Relaxed structures from a DFT study of these cases:
- an N dangling bond (backed by two Si) with Se in place of the N near the interface of Si2N2O on Si(001)
- an N dangling bond (backed by two Si) near the interface of Si2N2O on Si(001)

They can include metastable forms and reference structures, such as a clean host or a free molecule. Learned potentials proposed many of the starting structures, and made any amorphous part.

A periodic cell (H7N49O25SeSi161), relaxed in r2SCAN:
243
Lattice="11.5491 0 0 0 11.5491 0 -0.0578 0.2343 28.0609" pbc="T T T"
O 7.353 7.47 0.112
N 11.333 0.217 0.171
N 3.509 3.331 0.361
Si 9.505 3.909 0.719
Si 6.542 11.481 0.677
Si 1.39 0.33 0.892
Si 5.106 3.697 0.929
Si 5.878 7.632 0.853
Si 1.362 7.767 0.894
Si 9.71 0.093 0.991
Si 10.475 7.805 0.994
Si 2.081 4.019 1.137
Si 1.9 9.803 2.035
Si 5.816 1.805 2.109
Si 9.621 5.866 2.079
Si 5.958 9.64 2.096
Si 5.577 5.713 2.182
Si 9.532 2.06 2.251
Si 9.757 9.671 2.256
Si 1.674 2.084 2.41
Si 1.921 5.98 2.356
Si 7.637 5.809 3.442
Si 3.896 9.752 3.377
Si 3.807 1.911 3.485
Si 7.627 1.983 3.591
Si 11.474 5.772 3.594
Si 7.781 9.613 3.568
Si 0.094 9.743 3.615
Si 11.363 2.038 3.742
Si 3.82 5.925 3.688
Si 3.827 3.876 4.868
Si 7.662 3.931 4.896
Si 7.677 7.697 4.908
Si 11.531 7.761 4.913
Si 3.862 7.892 4.913
Si 3.823 11.588 4.885
Si 7.692 11.576 4.911
Si 11.509 0.07 5.012
Si 11.473 3.943 5.047
Si 1.92 0.066 6.297
Si 5.75 0.054 6.259
Si 1.923 3.888 6.271
Si 5.733 3.927 6.254
Si 9.535 3.93 6.333
Si 9.598 7.743 6.291
Si 1.919 7.781 6.268
Si 5.763 7.795 6.296
Si 9.573 11.588 6.333
Si 5.744 1.999 7.621
Si 1.931 5.824 7.606
Si 5.726 5.836 7.635
Si 1.913 1.99 7.655
Si 9.57 1.989 7.664
Si 9.579 5.835 7.684
Si 1.89 9.69 7.654
Si 5.755 9.714 7.663
Si 9.569 9.666 7.681
Si 3.827 2.008 9.014
Si 7.647 2 9.017
Si 11.518 1.993 8.996
Si 0.002 5.796 8.975
Si 3.812 5.815 9.009
Si 7.642 5.829 9.022
Si 3.82 9.701 9.019
Si 11.52 9.678 9.018
Si 7.651 9.711 9.053
Si -0.006 7.71 10.323
Si 3.812 7.746 10.337
Si 3.812 0.097 10.382
Si 7.651 0.107 10.408
Si -0.017 3.897 10.391
Si 3.799 3.91 10.416
Si 7.651 3.902 10.409
Si 7.635 7.755 10.359
Si 11.518 11.63 10.358
Si 9.603 7.712 11.639
Si 1.879 0.118 11.742
Si 1.903 7.736 11.701
Si 5.71 7.718 11.708
Si 9.608 11.643 11.727
Si 5.717 0.117 11.771
Si 1.874 3.9 11.815
Si 5.718 3.896 11.782
Si 9.602 3.898 11.758
Si 9.615 9.639 12.947
Si 1.843 9.691 12.997
Si 5.684 9.665 12.989
Si 5.735 5.82 13.128
Si 1.889 5.864 13.14
Si 9.564 5.854 13.075
Si 1.888 1.983 13.232
Si 5.705 2.021 13.225
Si 9.659 1.982 13.157
Si 7.666 9.541 14.205
Si 3.749 9.686 14.326
Si 11.462 5.993 14.436
Si 11.483 9.72 14.361
Si 7.72 1.984 14.478
Si 3.833 5.786 14.517
Si 7.666 5.785 14.488
Si -0.016 2.041 14.654
Si 3.782 1.989 14.682
Si 7.635 11.42 15.521
Si 3.691 7.8 15.704
Si 0.033 4.157 15.843
Si 7.553 7.764 15.755
Si 11.331 7.928 15.85
Si 7.863 3.894 15.903
Si 3.777 11.45 15.88
Si 11.468 11.505 15.887
Si 3.822 3.974 16.092
Si 5.832 10.656 16.807
Si 5.585 8.151 17.007
Si 9.387 11.242 17.028
Si 1.784 7.87 17.088
Si 5.936 3.627 17.21
Si 9.324 8.176 17.227
Si 9.789 4.465 17.302
Si 1.826 4.651 17.334
Si 1.825 11.116 17.251
O 9.331 1.088 17.94
N 1.754 6.304 18.028
N 1.913 9.467 17.972
N 9.044 9.799 18.035
N 6.148 2.127 18.268
H 10.014 3.404 18.312
O 5.389 7.223 18.373
O 1.478 3.523 18.495
Si 6.167 0.433 18.623
N 1.937 0.677 18.591
N 6.298 4.639 18.617
Si 9.782 6.463 18.756
Si 1.717 2.223 19.416
Si 5.487 5.948 19.397
N 11.186 7.333 19.447
Si 8.957 1.389 19.469
Si 6.641 3.228 19.516
Si 8.282 9.868 19.591
N 4.896 11.271 19.584
Si 3.342 0.392 19.68
Si 1.167 6.639 19.663
Si 1.706 9.509 19.683
N 7.768 11.668 19.818
N 3.368 2.083 19.939
N 4.062 5.124 19.93
O 6.747 9.379 19.914
N 8.168 2.783 20.033
O 0.16 9.834 20.084
N 2.166 7.968 20.335
O 10.218 1.108 20.432
Si 4.096 3.445 20.635
Se 8.802 5.85 20.563
Si 10.842 8.56 20.614
N 2.609 10.667 20.596
O 5.681 3.126 20.834
N 1.311 5.381 20.774
O 6.082 6.509 20.814
N 9.22 9.053 20.777
Si 5.477 10.056 20.754
N 0.813 2.512 20.935
Si 2.991 5.502 21.212
N 4.732 8.672 21.491
Si 7.568 0.318 21.645
Si 10.88 2.028 21.611
Si 8.437 3.261 21.701
O 10.05 3.421 21.811
Si 1.318 3.95 21.76
Si 3.093 8.162 21.813
N 3.036 3.911 21.851
N 6.055 11.207 21.947
Si 5.901 7.478 22.093
O 11.408 8.215 22.112
H 7.573 4.244 22.332
Si 2.458 10.81 22.268
N 8.748 10.954 22.405
N 8.083 1.73 22.505
N 3.081 6.603 22.496
Si 8.717 9.269 22.452
N 7.219 8.444 22.704
O 1.116 11.478 22.81
O 3.657 11.727 22.752
N 2.55 9.282 22.968
Si 5.177 0.363 23.222
N 10.781 1.399 23.243
N 5.196 2.069 23.391
H 6.06 2.593 23.395
N 0.81 4.264 23.427
Si 9.172 0.707 23.457
N 5.393 6.423 23.479
Si 11.088 8.051 23.698
H 6.96 8.628 23.675
Si 0.85 1.095 23.907
O 7.946 6.062 23.88
N 10.533 6.48 23.929
N 9.728 9.093 23.912
N 2.23 2.137 23.965
Si 3.788 5.995 23.979
Si 3.896 2.627 24.309
N 3.51 4.334 24.429
Si 11.316 5.09 24.418
Si 6.526 5.971 24.623
Si 2.163 9.364 24.623
Si 1.905 3.694 24.658
Si 9.214 5.934 24.824
N 0.874 8.191 24.796
N 5.455 11.37 24.806
H 1.705 10.68 24.944
N 8.536 11.552 24.936
N 9.875 4.34 25.016
H 5.275 10.416 25.091
O 6.54 4.469 25.236
Si 9.225 10.016 25.283
N 3.208 6.8 25.397
O 0.598 0.736 25.473
O 3.431 9.32 25.713
O 6.448 7.116 25.789
N 0.675 5.527 25.866
Si 1.508 6.983 25.854
N 4.146 2.08 25.973
Si 5.435 0.976 26.072
O 8.105 9.178 26.128
N 6.879 1.954 26.153
N 9.805 1.73 26.331
N 1.651 3.25 26.329
O 8.93 6.669 26.251
O 10.455 10.475 26.26
Si 8.268 0.974 26.386
Si 9.77 3.427 26.448
Si 10.994 0.47 26.544
Si 6.883 3.622 26.604
Si 7.718 7.692 26.62
Si 3.539 7.969 26.631
Si 2.951 2.434 27.143
Si 0.806 4.42 27.252
N 8.38 3.88 27.367
N 1.974 7.689 27.37
O 5.456 11.65 27.456
O 5.796 4.233 27.593
H 10.012 8.187 27.645
N 10.799 3.978 27.697
O 4.707 8.047 27.715
O 2.413 1.015 27.788
N 8.147 0.28 28.017

A periodic cell (H7N49O25SeSi161, charge +1, net moment 1 μB), relaxed in r2SCAN:
243
Lattice="11.5491 0 0 0 11.5491 0 -0.0578 0.2343 28.0609" pbc="T T T"
O 7.348 7.441 0.096
N 11.331 0.217 0.171
N 3.507 3.328 0.357
Si 9.501 3.907 0.715
Si 6.539 11.474 0.678
Si 1.389 0.325 0.894
Si 5.106 3.695 0.922
Si 5.882 7.622 0.852
Si 1.359 7.763 0.89
Si 9.708 0.091 0.995
Si 10.472 7.801 0.987
Si 2.08 4.017 1.139
Si 1.899 9.798 2.032
Si 5.815 1.804 2.103
Si 9.618 5.865 2.076
Si 5.961 9.632 2.093
Si 9.529 2.06 2.249
Si 5.576 5.707 2.181
Si 9.756 9.666 2.254
Si 1.672 2.08 2.409
Si 1.918 5.979 2.354
Si 7.636 5.808 3.44
Si 3.896 9.749 3.371
Si 3.806 1.911 3.481
Si 7.624 1.984 3.587
Si 11.471 5.771 3.591
Si 7.782 9.611 3.567
Si 0.094 9.741 3.612
Si 11.36 2.039 3.74
Si 3.818 5.924 3.686
Si 3.825 3.876 4.864
Si 7.66 3.931 4.893
Si 7.676 7.697 4.907
Si 11.529 7.761 4.91
Si 3.861 7.892 4.909
Si 3.823 11.587 4.879
Si 7.691 11.576 4.907
Si 11.507 0.07 5.007
Si 11.471 3.945 5.044
Si 1.92 0.067 6.291
Si 5.748 0.056 6.254
Si 1.922 3.891 6.267
Si 5.731 3.929 6.25
Si 9.533 3.932 6.33
Si 9.597 7.745 6.288
Si 1.918 7.783 6.263
Si 5.761 7.798 6.293
Si 9.572 11.59 6.329
Si 1.912 1.993 7.649
Si 5.741 2.001 7.616
Si 1.93 5.827 7.601
Si 5.724 5.839 7.63
Si 1.889 9.693 7.649
Si 9.569 1.991 7.66
Si 9.577 5.837 7.68
Si 5.752 9.718 7.659
Si 9.568 9.669 7.678
Si 3.824 2.013 9.008
Si 7.645 2.003 9.01
Si 11.517 1.997 8.99
Si 0.001 5.8 8.969
Si 3.809 5.821 9.004
Si 7.639 5.833 9.016
Si 3.818 9.708 9.015
Si 7.649 9.716 9.048
Si 11.52 9.683 9.013
Si -0.007 7.715 10.317
Si 3.809 7.752 10.331
Si 3.808 0.104 10.378
Si 7.648 0.113 10.402
Si 11.518 0.086 10.353
Si -0.017 3.902 10.384
Si 3.796 3.916 10.409
Si 7.649 3.905 10.401
Si 7.633 7.76 10.352
Si 9.601 7.72 11.63
Si 1.877 0.126 11.742
Si 9.606 0.1 11.718
Si 9.601 3.903 11.748
Si 1.901 7.744 11.697
Si 5.708 7.726 11.701
Si 5.714 0.127 11.765
Si 1.873 3.907 11.81
Si 5.717 3.903 11.773
Si 9.612 9.647 12.938
Si 1.841 9.697 12.995
Si 5.676 9.675 12.981
Si 9.659 1.988 13.148
Si 5.732 5.826 13.117
Si 1.89 5.872 13.134
Si 9.564 5.859 13.062
Si 1.891 1.994 13.231
Si 5.701 2.032 13.22
Si 7.659 9.562 14.191
Si 3.746 9.693 14.325
Si 11.457 6 14.426
Si 11.476 9.737 14.355
Si 7.719 1.99 14.465
Si 3.836 5.789 14.511
Si 7.666 5.797 14.473
Si -0.018 2.045 14.646
Si 3.785 1.998 14.685
Si 7.63 11.434 15.52
Si 3.695 7.799 15.697
Si 7.532 7.78 15.732
Si 0.045 4.163 15.831
Si 11.341 7.938 15.839
Si 7.852 3.904 15.886
Si 3.775 11.458 15.878
Si 11.469 11.517 15.888
Si 3.828 3.987 16.098
Si 5.828 10.662 16.803
Si 5.58 8.161 17.01
Si 9.386 11.275 17.022
Si 1.794 7.871 17.081
Si 5.947 3.639 17.214
Si 9.305 8.241 17.177
Si 1.826 11.12 17.248
Si 9.789 4.45 17.274
Si 1.826 4.651 17.334
O 9.324 1.113 17.947
N 1.734 6.307 18.035
N 1.925 9.462 17.963
N 9.042 9.825 18.031
N 6.143 2.131 18.269
H 10.003 3.453 18.348
O 5.4 7.222 18.379
O 1.474 3.524 18.496
Si 6.153 0.432 18.622
N 1.931 0.675 18.594
N 6.343 4.647 18.636
Si 9.77 6.499 18.626
Si 1.715 2.222 19.415
Si 5.507 5.949 19.398
Si 8.952 1.395 19.479
Si 6.637 3.211 19.52
N 11.123 7.229 19.529
Si 8.281 9.885 19.589
N 4.887 11.265 19.588
Si 3.332 0.386 19.685
Si 1.163 6.609 19.675
Si 1.706 9.495 19.669
N 7.761 11.677 19.827
N 3.366 2.081 19.94
O 6.75 9.379 19.902
N 8.17 2.796 20.043
N 4.098 5.135 19.967
O 0.14 9.789 20.015
N 2.14 7.954 20.336
O 10.21 1.111 20.442
Se 8.84 5.939 20.577
Si 10.828 8.555 20.621
N 2.592 10.653 20.591
Si 4.103 3.43 20.652
Si 5.473 10.038 20.744
O 5.687 3.106 20.84
N 1.324 5.356 20.78
O 6.235 6.494 20.783
N 9.214 9.06 20.775
N 0.809 2.509 20.937
Si 2.998 5.492 21.229
N 4.737 8.617 21.446
Si 10.877 2.034 21.617
Si 7.553 0.3 21.659
Si 8.416 3.209 21.727
O 10.026 3.427 21.806
Si 1.333 3.929 21.777
Si 3.089 8.148 21.812
N 3.048 3.901 21.861
N 6.044 11.177 21.953
Si 5.922 7.455 22.079
O 11.406 8.233 22.113
H 7.574 4.263 22.264
Si 2.449 10.805 22.265
N 8.75 10.952 22.406
N 8.058 1.714 22.532
N 3.068 6.597 22.504
Si 8.717 9.271 22.461
O 3.647 0.192 22.714
N 7.224 8.431 22.701
O 1.105 11.466 22.809
N 2.576 9.28 22.966
Si 5.16 0.355 23.22
N 10.773 1.402 23.243
N 5.186 2.062 23.385
N 0.81 4.253 23.425
N 5.397 6.391 23.443
Si 9.171 0.696 23.473
H 6.062 2.56 23.465
Si 11.089 8.051 23.705
H 6.971 8.59 23.678
Si 0.846 1.087 23.91
O 7.949 6.034 23.851
N 10.534 6.473 23.905
N 9.725 9.088 23.916
N 2.222 2.131 23.963
Si 3.788 5.984 23.982
Si 3.889 2.618 24.314
N 3.505 4.326 24.432
Si 11.32 5.086 24.415
Si 6.529 5.949 24.601
Si 2.174 9.359 24.624
Si 1.9 3.688 24.67
Si 9.214 5.923 24.807
N 0.881 8.187 24.789
N 5.436 11.363 24.801
H 1.717 10.678 24.932
N 8.528 11.542 24.939
N 9.879 4.334 25.005
H 5.287 10.404 25.087
O 6.542 4.451 25.219
Si 9.219 10.008 25.294
N 3.218 6.8 25.391
O 0.591 0.719 25.469
O 3.435 9.316 25.715
O 6.447 7.105 25.752
N 0.685 5.519 25.853
Si 1.516 6.977 25.851
N 4.141 2.072 25.974
Si 5.428 0.965 26.075
N 6.872 1.945 26.146
O 8.091 9.168 26.121
O 8.925 6.664 26.225
N 9.802 1.725 26.32
N 1.644 3.238 26.332
O 10.449 10.468 26.264
Si 8.263 0.971 26.393
Si 9.768 3.422 26.443
Si 10.99 0.464 26.548
Si 6.879 3.614 26.6
Si 7.708 7.679 26.605
Si 3.543 7.965 26.634
Si 2.948 2.427 27.149
Si 0.804 4.415 27.255
N 8.376 3.875 27.357
N 1.978 7.681 27.365
O 5.457 11.636 27.452
O 5.789 4.233 27.579
H 10.005 8.179 27.638
N 10.793 3.981 27.688
O 4.715 8.039 27.709
O 2.412 1.006 27.788
N 8.146 0.278 28.017

A periodic cell (H7N49O25SeSi161, charge +2), relaxed in r2SCAN:
243
Lattice="11.5491 0 0 0 11.5491 0 -0.0578 0.2343 28.0609" pbc="T T T"
O 7.365 7.486 0.101
N 11.327 0.219 0.169
N 3.505 3.321 0.373
Si 9.492 3.9 0.721
Si 6.545 11.47 0.676
Si 1.382 0.318 0.899
Si 5.108 3.691 0.921
Si 5.904 7.633 0.872
Si 1.357 7.758 0.913
Si 9.7 0.084 0.982
Si 10.47 7.798 0.992
Si 2.079 4.01 1.154
Si 1.892 9.796 2.044
Si 5.816 1.8 2.104
Si 9.613 5.86 2.078
Si 5.963 9.639 2.107
Si 9.518 2.05 2.248
Si 5.585 5.704 2.18
Si 9.751 9.664 2.253
Si 1.666 2.072 2.417
Si 1.915 5.971 2.369
Si 7.634 5.799 3.447
Si 3.893 9.747 3.376
Si 3.804 1.904 3.481
Si 7.618 1.977 3.592
Si 11.462 5.765 3.594
Si 7.782 9.61 3.576
Si 0.084 9.738 3.616
Si 11.349 2.03 3.739
Si 3.824 5.918 3.685
Si 3.821 3.869 4.863
Si 7.65 3.922 4.901
Si 7.67 7.69 4.908
Si 11.518 7.755 4.91
Si 3.856 7.886 4.909
Si 3.817 11.583 4.882
Si 7.685 11.572 4.913
Si 11.496 0.065 5.009
Si 11.456 3.937 5.042
Si 1.91 0.063 6.288
Si 1.909 3.888 6.257
Si 5.719 3.917 6.259
Si 9.523 3.924 6.333
Si 9.588 7.737 6.289
Si 1.909 7.776 6.259
Si 5.755 7.789 6.293
Si 5.74 11.597 6.257
Si 9.563 11.585 6.332
Si 1.892 1.992 7.637
Si 5.726 1.986 7.625
Si 1.915 5.819 7.597
Si 5.71 5.832 7.633
Si 1.877 9.687 7.643
Si 9.556 1.984 7.661
Si 9.564 5.83 7.681
Si 5.744 9.708 7.658
Si 9.556 9.662 7.675
Si 3.793 2.006 9.002
Si 7.635 1.991 9.012
Si 11.506 1.991 8.986
Si -0.012 5.792 8.968
Si 3.791 5.813 9.002
Si 7.627 5.824 9.017
Si 3.805 9.697 9.005
Si 7.639 9.707 9.046
Si 11.507 9.675 9.006
Si 3.788 7.747 10.327
Si 11.526 7.71 10.311
Si 11.5 11.626 10.345
Si 3.77 0.091 10.364
Si 7.634 0.1 10.403
Si 3.784 3.906 10.404
Si 7.636 3.894 10.4
Si 11.52 3.892 10.381
Si 7.618 7.753 10.35
Si 9.588 7.712 11.627
Si 5.677 0.155 11.732
Si 9.589 3.883 11.744
Si 1.876 7.735 11.697
Si 5.688 7.731 11.691
Si 1.842 11.632 11.747
Si 9.598 11.641 11.72
Si 1.863 3.881 11.801
Si 5.705 3.893 11.772
Si 9.57 9.634 12.942
Si 5.589 9.711 12.921
Si 9.549 5.846 13.046
Si 1.775 9.655 13.042
Si 5.715 5.826 13.101
Si 1.894 5.853 13.113
Si 1.903 1.955 13.207
Si 5.696 2.031 13.23
Si 9.644 1.975 13.155
Si 7.565 9.657 14.104
Si 3.707 9.712 14.328
Si 11.456 5.908 14.395
Si 11.385 9.702 14.431
Si 7.717 1.994 14.496
Si 3.825 5.786 14.503
Si 7.656 5.803 14.453
Si 0.002 1.957 14.604
Si 3.777 1.98 14.684
Si 7.363 7.857 15.56
Si 7.608 11.436 15.561
Si 3.683 7.805 15.673
Si 0.162 4.05 15.765
Si 7.839 3.937 15.903
Si 11.346 7.777 15.897
Si 3.768 11.455 15.899
Si 11.446 11.496 15.953
Si 3.851 3.979 16.07
Si 9.147 8.4 16.936
Si 5.812 10.736 16.894
Si 1.833 7.857 17.116
Si 5.505 8.233 17.052
Si 9.362 11.321 17.102
Si 5.922 3.669 17.236
Si 9.923 4.322 17.167
Si 1.889 4.602 17.33
Si 1.831 11.111 17.279
O 9.265 1.184 17.956
N 1.752 6.268 18.044
N 1.914 9.436 17.989
N 9.07 9.792 18.04
Si 10.431 6.506 18.163
N 6.112 2.206 18.274
H 10.124 3.559 18.418
O 5.292 7.276 18.414
O 1.504 3.507 18.5
N 1.943 0.664 18.617
N 6.26 4.699 18.635
Se 8.233 6.938 18.585
Si 6.173 0.514 18.737
Si 1.736 2.211 19.44
Si 5.47 5.991 19.442
Si 8.86 1.523 19.485
Si 6.641 3.286 19.526
Si 8.337 9.112 19.499
N 11.198 7.12 19.556
N 4.882 11.238 19.622
Si 3.338 0.363 19.725
Si 1.277 6.563 19.726
Si 1.706 9.467 19.706
N 7.551 0.473 19.854
O 6.822 9.433 19.944
N 3.386 2.07 19.964
N 8.243 3.059 19.983
N 4.104 5.156 20.047
O 0.122 9.683 20.042
O 10.153 1.205 20.403
N 2.195 7.933 20.359
N 2.558 10.642 20.615
Si 4.126 3.414 20.694
Si 10.9 8.418 20.701
N 1.364 5.33 20.835
O 6.325 6.525 20.773
Si 5.512 10.046 20.791
N 0.826 2.499 20.944
O 5.718 3.126 20.862
N 9.259 8.773 20.888
Si 3.026 5.469 21.326
N 4.774 8.602 21.46
Si 7.536 0.343 21.587
Si 10.86 2.076 21.591
Si 8.449 3.284 21.71
O 10.063 3.509 21.782
Si 1.358 3.893 21.822
N 3.075 3.867 21.914
Si 3.132 8.145 21.855
N 6.068 11.16 22.001
Si 5.963 7.445 22.102
H 7.699 4.44 22.173
O -0.018 8.138 22.158
Si 2.453 10.8 22.294
N 8.77 10.971 22.297
N 8.077 1.765 22.478
Si 8.728 9.29 22.479
N 3.075 6.601 22.566
O 3.653 0.209 22.69
N 7.226 8.465 22.731
O 1.103 11.444 22.839
N 2.617 9.283 23.002
Si 5.162 0.35 23.234
N 10.774 1.424 23.205
Si 9.173 0.706 23.406
N 5.193 2.059 23.4
N 5.417 6.375 23.45
H 6.072 2.55 23.499
N 0.82 4.251 23.45
H 6.879 8.754 23.648
Si 11.126 8.049 23.744
Si 0.836 1.098 23.9
O 7.969 6.057 23.867
N 10.546 6.485 23.945
N 9.779 9.126 23.891
N 2.22 2.135 23.971
Si 3.811 5.982 24.033
Si 3.891 2.613 24.328
Si 11.329 5.088 24.437
N 3.512 4.324 24.466
Si 6.55 5.95 24.615
Si 1.904 3.688 24.703
Si 2.199 9.367 24.662
Si 9.224 5.928 24.836
N 0.908 8.194 24.831
N 5.409 11.351 24.817
N 8.535 11.549 24.882
N 9.885 4.338 25.019
H 1.749 10.692 24.959
H 5.226 10.4 25.108
O 6.564 4.446 25.217
Si 9.231 10.023 25.271
N 3.243 6.796 25.435
O 0.573 0.722 25.454
O 6.446 7.094 25.776
O 3.454 9.315 25.754
N 0.705 5.511 25.871
Si 1.538 6.971 25.884
N 4.134 2.067 25.987
Si 5.418 0.957 26.086
N 6.865 1.934 26.137
O 8.098 9.165 26.072
N 9.794 1.723 26.313
O 8.928 6.665 26.253
O 10.435 10.48 26.269
Si 8.26 0.962 26.362
N 1.638 3.222 26.355
Si 9.764 3.417 26.45
Si 10.986 0.472 26.546
Si 6.878 3.602 26.599
Si 7.712 7.692 26.606
Si 3.558 7.965 26.673
Si 2.946 2.417 27.166
Si 0.801 4.405 27.275
N 8.37 3.867 27.363
N 1.991 7.676 27.397
O 5.447 11.632 27.465
O 5.778 4.216 27.569
H 10.014 8.185 27.64
N 10.787 3.973 27.698
O 4.728 8.048 27.742
O 2.413 0.993 27.799
N 8.144 0.266 27.994

A periodic cell (H7N49O25SeSi161, charge +2), relaxed in r2SCAN:
243
Lattice="11.5491 0 0 0 11.5491 0 -0.0578 0.2343 28.0609" pbc="T T T"
O 7.351 7.454 0.105
N 11.331 0.217 0.173
N 3.503 3.329 0.362
Si 9.501 3.907 0.708
Si 6.544 11.477 0.671
Si 5.88 7.627 0.844
Si 1.387 0.329 0.888
Si 5.099 3.691 0.925
Si 1.36 7.765 0.885
Si 9.711 0.092 0.987
Si 10.471 7.804 0.99
Si 2.076 4.022 1.13
Si 1.899 9.798 2.04
Si 5.811 1.801 2.119
Si 9.62 5.863 2.08
Si 5.958 9.635 2.098
Si 5.581 5.709 2.184
Si 9.53 2.064 2.253
Si 9.758 9.667 2.259
Si 1.677 2.086 2.414
Si 1.92 5.98 2.356
Si 7.639 5.806 3.44
Si 3.897 9.751 3.373
Si 3.807 1.904 3.489
Si 7.627 1.98 3.59
Si 11.472 5.773 3.591
Si 7.781 9.614 3.565
Si 0.096 9.744 3.615
Si 11.364 2.035 3.741
Si 3.822 5.921 3.684
Si 3.825 3.875 4.873
Si 7.659 3.932 4.901
Si 7.68 7.695 4.908
Si 11.53 7.759 4.917
Si 3.861 7.889 4.912
Si 3.827 11.583 4.892
Si 7.693 11.573 4.917
Si 11.512 0.07 5.018
Si 11.475 3.946 5.05
Si 1.924 0.065 6.299
Si 5.752 0.055 6.262
Si 1.924 3.885 6.274
Si 5.734 3.923 6.255
Si 9.535 3.926 6.331
Si 9.598 7.745 6.289
Si 1.92 7.781 6.265
Si 5.765 7.796 6.29
Si 9.574 11.589 6.334
Si 5.742 1.998 7.625
Si 1.929 5.827 7.607
Si 5.726 5.838 7.632
Si 1.914 1.988 7.658
Si 9.572 1.988 7.667
Si 9.58 5.837 7.681
Si 1.893 9.688 7.654
Si 5.757 9.712 7.662
Si 9.571 9.667 7.681
Si 3.83 2.009 9.015
Si 7.648 2.001 9.016
Si 11.521 1.994 8.995
Si 0.002 5.795 8.971
Si 3.814 5.816 9.005
Si 7.642 5.827 9.016
Si 3.824 9.704 9.015
Si 7.653 9.713 9.049
Si 11.522 9.68 9.014
Si -0.007 7.712 10.315
Si 3.812 7.749 10.331
Si 3.812 0.095 10.378
Si 7.651 0.107 10.403
Si -0.017 3.899 10.385
Si 3.796 3.913 10.411
Si 7.65 3.904 10.405
Si 7.638 7.757 10.351
Si 11.52 11.63 10.353
Si 9.605 7.713 11.633
Si 1.882 0.122 11.736
Si 9.605 3.899 11.749
Si 1.901 7.74 11.693
Si 5.714 7.72 11.701
Si 9.61 11.646 11.719
Si 5.719 0.122 11.767
Si 1.874 3.904 11.809
Si 5.718 3.898 11.777
Si 9.613 9.643 12.936
Si 1.841 9.695 12.985
Si 5.682 9.669 12.982
Si 9.658 1.985 13.146
Si 5.734 5.823 13.116
Si 1.889 5.869 13.129
Si 9.562 5.853 13.064
Si 1.891 1.986 13.222
Si 5.702 2.023 13.218
Si 7.668 9.55 14.199
Si 3.744 9.689 14.319
Si 11.461 5.995 14.43
Si 11.483 9.734 14.352
Si 7.722 1.988 14.472
Si 3.832 5.791 14.51
Si 7.665 5.787 14.478
Si -0.014 2.043 14.643
Si 3.782 1.992 14.681
Si 7.628 11.427 15.519
Si 3.695 7.803 15.694
Si 7.542 7.767 15.741
Si 0.042 4.156 15.828
Si 11.335 7.937 15.833
Si 7.852 3.899 15.893
Si 3.775 11.453 15.872
Si 11.465 11.515 15.88
Si 3.824 3.98 16.082
Si 5.827 10.66 16.805
Si 5.582 8.155 17.008
Si 9.386 11.256 17.028
Si 1.79 7.877 17.085
Si 5.935 3.626 17.218
Si 9.32 8.209 17.192
Si 9.795 4.457 17.285
Si 1.828 4.657 17.336
Si 1.82 11.121 17.251
O 9.325 1.098 17.941
N 1.75 6.311 18.021
N 1.907 9.469 17.964
N 9.041 9.805 18.026
N 6.146 2.126 18.266
H 10.008 3.427 18.327
O 5.391 7.221 18.369
O 1.479 3.528 18.489
Si 6.163 0.431 18.626
N 1.932 0.68 18.587
N 6.306 4.639 18.622
Si 9.806 6.485 18.689
Si 1.713 2.227 19.414
Si 5.491 5.95 19.398
Si 8.952 1.387 19.475
Si 6.634 3.219 19.52
N 11.179 7.317 19.453
Si 8.276 9.866 19.588
N 4.891 11.268 19.582
Si 3.337 0.394 19.681
Si 1.172 6.638 19.667
Si 1.702 9.511 19.68
N 7.764 11.665 19.818
N 3.364 2.086 19.934
N 4.071 5.132 19.942
O 6.742 9.375 19.899
N 8.162 2.782 20.042
O 0.149 9.831 20.061
N 2.158 7.97 20.331
O 10.212 1.109 20.436
Se 8.8 5.859 20.503
Si 4.094 3.442 20.641
Si 10.839 8.564 20.611
N 2.602 10.667 20.592
Si 5.471 10.045 20.748
O 5.678 3.118 20.837
N 1.312 5.378 20.771
O 6.144 6.505 20.799
N 9.211 9.036 20.769
N 0.804 2.52 20.928
Si 2.99 5.502 21.218
N 4.732 8.648 21.472
Si 10.874 2.036 21.611
Si 7.56 0.298 21.651
Si 8.415 3.213 21.724
O 10.025 3.426 21.804
Si 1.319 3.948 21.763
Si 3.091 8.159 21.814
N 3.034 3.91 21.852
N 6.049 11.186 21.948
Si 5.905 7.467 22.089
O 11.403 8.216 22.104
H 7.576 4.256 22.286
Si 2.453 10.811 22.265
N 8.756 10.944 22.397
N 8.064 1.709 22.524
N 3.071 6.602 22.499
Si 8.717 9.261 22.454
N 7.221 8.432 22.701
O 3.652 11.734 22.735
O 1.108 11.474 22.806
N 2.557 9.284 22.965
Si 5.17 0.356 23.22
N 10.775 1.404 23.24
N 5.194 2.063 23.388
H 6.064 2.575 23.434
N 0.807 4.259 23.423
Si 9.176 0.692 23.46
N 5.391 6.409 23.463
Si 11.088 8.046 23.696
H 6.965 8.607 23.674
Si 0.847 1.092 23.904
O 7.942 6.042 23.865
N 10.529 6.473 23.913
N 9.727 9.085 23.913
N 2.226 2.133 23.961
Si 3.785 5.989 23.979
Si 3.893 2.622 24.306
N 3.507 4.329 24.426
Si 11.314 5.086 24.414
Si 6.523 5.959 24.612
Si 2.164 9.363 24.62
Si 1.903 3.689 24.654
Si 9.211 5.927 24.813
N 0.875 8.187 24.789
N 5.449 11.362 24.804
H 1.704 10.679 24.94
N 8.537 11.541 24.935
N 9.874 4.334 25.01
H 5.281 10.406 25.088
O 6.533 4.46 25.233
Si 9.226 10.005 25.288
N 3.209 6.795 25.397
O 0.593 0.731 25.469
O 3.43 9.316 25.712
Si 1.507 6.98 25.848
O 6.445 7.11 25.773
N 0.67 5.527 25.862
N 4.143 2.076 25.971
Si 5.43 0.969 26.069
O 8.101 9.173 26.13
N 6.876 1.945 26.15
O 8.928 6.664 26.238
N 9.802 1.725 26.33
N 1.648 3.247 26.326
O 10.452 10.469 26.268
Si 8.266 0.968 26.38
Si 9.768 3.422 26.441
Si 10.991 0.465 26.54
Si 6.88 3.614 26.599
Si 7.713 7.684 26.61
Si 3.54 7.966 26.627
Si 2.948 2.432 27.137
Si 0.801 4.419 27.245
N 8.377 3.876 27.362
N 1.972 7.687 27.367
O 5.454 11.648 27.458
O 5.795 4.219 27.595
H 10.003 8.181 27.643
N 10.796 3.973 27.694
O 4.705 8.041 27.715
O 2.412 1.016 27.792
N 8.148 0.278 28.021
